DFT results

ordered InTe₀.₅Se₀.₅ (P6̄m2); G0W0 with spin-orbit coupling; computed band gap 0.80 eV
Cd₂InNaS₄ (Cm); a photodiode's simulation (drift-diffusion, with HSE06's gap and AMSET on r2SCAN's bands); saturation current density 757.0 A/cm²; quantum efficiency at 213 nm 100 %